With ωB97M-V//ωB97X-D3(BJ), we obtain for gaseous AlMe2(CF3) (name: dimethyl(trifluoromethyl)aluminium) a C 2p contribution to the orbital from which the electron is removed in vertical ionisation of 61 %, a F 2p contribution to the orbital from which the electron is removed in vertical ionisation of 13 %, an Al 3p contribution to the orbital from which the electron is removed in vertical ionisation of 10 %, a C 2s contribution to the orbital from which the electron is removed in vertical ionisation of 7 %, a H 1s contribution to the orbital from which the electron is removed in vertical ionisation of 5 % and a root-mean-square radius of the orbital emptied on vertical ionisation of 2.0 Å.